First-principles data

Q: What does r2SCAN+rVV10 give for CdCO2I2 (space group P2_1/c)?
A: The cell volume per atom is 26.0 Å^3/atom.

Q: What does r2SCAN+rVV10 give for RhZn2Ga (space group Cmme)?
A: The net magnetization is 0.00 μB/atom.

Q: What does PBEsol give for Ta6Nb3Hg3N4 (space group P-31m)?
A: The formation energy from the elements is -0.76 eV/atom.

Q: What does r2SCAN give for Hf4AsN4Te (space group Pmma)?
A: The rigidity modulus is 68 GPa and the Young modulus is 178 GPa.